Compound, Case, Functional, Remark, Stable charge across the gap of In0.5Ga0.5As [e]
Ga dangling bond (backed by two As and one O) with Ge in place of the Ga near the interface of Al2O3 on cation-terminated In0.5Ga0.5As(001), "0.4 Å beneath interface 1 in In₀.₅Ga₀.₅As, upper cation-terminated (001) In₀.₅Ga₀.₅As–Al₂O₃ interface", HISS, one site in one model; shallow levels aren't counted, 0.00
near-interface P vacancy in a pseudomorphic In₀.₅Ga₀.₅As/InP(001) heterostructure, "InP side of interface 1, depth 5.2 Å, 4 In first neighbours", r2SCAN meta-GGA, one site in one model; shallow levels aren't counted, 1